Simulation summary

cubic Cu(100) on top of rhombohedral NaLuS2(10-14), fit 3
functional: r2SCAN+rVV10
remark: this method failed a lab check: work of separation
interface separation energy: 1.08 J/m2

F-43m GaN(110) on P-3m1 SrMg2As2(0001), fit 2
functional: r2SCAN+rVV10 with HSE06 band edges
valence band offset ΔEv (positive if lower in SrMg2As2): -0.800 eV
conduction band offset ΔEc (positive if lower in SrMg2As2): 0.346 eV

tetragonal GeO2(100) on top of orthorhombic Si2CN4(100)
functional: r2SCAN+rVV10
interface separation energy: 1.51 J/m2
smallest cross-interface atomic separation: 1.65 Å
dipole-induced potential shift at the interface: -0.0285 eV

orthorhombic Sr2Ge(001) with a cubic ErSb(100) overlayer
functional: r2SCAN+rVV10 with HSE06 band edges
remark: this method failed a lab check: a barrier's change between two metals on one substrate; 4f levels left out
n-type Schottky barrier: 0.655 eV
p-type Schottky barrier: 0.129 eV

TiN(001) on NbN(001) (rock salt structure)
functional: r2SCAN+rVV10
work of interfacial separation per unit area: 1.29 J/m2
metal–substrate work of adhesion Wa (not exceeding 2σ_metal): 1.29 J/m2
contact angle: 106 deg
interfacial separation: 2.28 Å

monolayer InSe on Zn(10-10)
functional: r2SCAN+rVV10 with HSE06 band edges
remark: this method failed a lab check: a barrier's change between two contacts, against spectra
n-type Schottky barrier: 0.213 eV
p-type Schottky barrier: 2.20 eV

P-43m Cu3TaTe4(110) on Fm-3m NaBr(110), fit 2
functional: r2SCAN+rVV10
interface separation energy: 0.506 J/m2
smallest cross-interface atomic separation: 2.37 Å
dipole-induced potential shift at the interface: 0.530 eV

In0.25Ga0.75As0.8125Sb0.1875/Al0.0625Ga0.9375As0.6875Sb0.3125 on GaAs(001)
functional: HSE06 + spin-orbit coupling
conduction band offset ΔEc (positive if lower in In0.25Ga0.75As0.8125Sb0.1875): 0.318 eV
valence band offset ΔEv (positive if lower in Al0.0625Ga0.9375As0.6875Sb0.3125): -0.0707 eV
computed energy gap of In0.25Ga0.75As0.8125Sb0.1875: 0.731 eV
computed energy gap of Al0.0625Ga0.9375As0.6875Sb0.3125: 0.979 eV

cubic C(100) with a cubic Th(100) overlayer
functional: r2SCAN+rVV10 with HSE06 band edges
remark: this method failed a lab check: a barrier's change between two metals on one substrate
n-type Schottky barrier: 4.14 eV
p-type Schottky barrier: 1.17 eV

monoclinic Y2MoO6(100) on top of cubic CeO2(110)
functional: r2SCAN+rVV10
interface separation energy: 0.995 J/m2
smallest cross-interface atomic separation: 2.20 Å
dipole-induced potential shift at the interface: 1.85 eV

α-In2Se3 monolayer (octahedral In down) on a WSi2(110) electrode
functional: r2SCAN+rVV10 with HSE06 band edges
remark: the sheet didn't stay whole; this method failed a lab check: a barrier's change between two contacts, against spectra
n-type Schottky barrier: -0.558 eV
p-type Schottky barrier: 2.10 eV

orthorhombic ZrPtGe(101) on top of orthorhombic Ti6Ge5(010)
functional: r2SCAN+rVV10
interface separation energy: 3.14 J/m2
smallest cross-interface atomic separation: 2.42 Å
contact potential across the interface: 0.546 eV

InAl3Sb4 (space group #215)
functional: HSE06
minimum direct CB1–CB2 splitting near the CBM (HSE06, up to 5 eV): 0.22 eV

cubic Pt(111) on top of monoclinic LiTa3O8(110)
functional: r2SCAN+rVV10
smallest cross-interface atomic separation: 2.03 Å
dipole-induced potential shift at the interface: -0.0896 eV

cubic ScAs(100) on top of cubic InP(100)
functional: r2SCAN+rVV10
smallest cross-interface atomic separation: 2.84 Å
dipole-induced potential shift at the interface: -0.266 eV

Pm-3m HfRu(111) on C2/c VS4(11-1)
functional: r2SCAN+rVV10
smallest cross-interface atomic separation: 2.31 Å
dipole-induced potential shift at the interface: -1.46 eV

Fm-3m Li2Se(110) on F-43m LiAlGe(110)
functional: r2SCAN+rVV10 with HSE06 band edges
valence band offset ΔEv (positive if lower in LiAlGe): -2.94 eV
conduction band offset ΔEc (positive if lower in LiAlGe): 0.412 eV

Hf3Sc on amorphous ZrO2
functional: r²SCAN
remark: a learned potential made the glass; this method failed a lab check: effective work function on HfO₂
Φm,eff: 3.64 eV

Sc6N5 (space group #12)
functional: r²SCAN
cell volume per atom: 12.6 A^3/atom

trigonal Er2O2Se(01-11)/cubic KF(100) interface
functional: r2SCAN+rVV10 with HSE06 band edges
remark: 4f levels left out
valence band offset ΔEv (positive if lower in KF): 5.19 eV
conduction band offset ΔEc (positive if lower in KF): -0.234 eV

CaZn2P2 (space group #164)
functional: HSE06 with spin-orbit coupling where it matters, at 300 K
density of states effective mass of holes calculated with the HSE06 hybrid functional: 0.49 mₑ

cubic Nb(111) on top of rhombohedral Al2O3(0001)
functional: r2SCAN+rVV10
remark: this method failed a lab check: work of separation
interface separation energy: 3.25 J/m2

tetragonal NbTe4(111) on top of rhombohedral MoS2(0001)
functional: r2SCAN+rVV10
remark: this method failed a lab check: work of separation
interface separation energy: 0.229 J/m2

tetragonal CaHCl(001)/rhombohedral NaLuS2(10-14) interface
functional: r2SCAN+rVV10 with HSE06 band edges
valence band offset ΔEv (positive if lower in NaLuS2): -1.21 eV
conduction band offset ΔEc (positive if lower in NaLuS2): 0.464 eV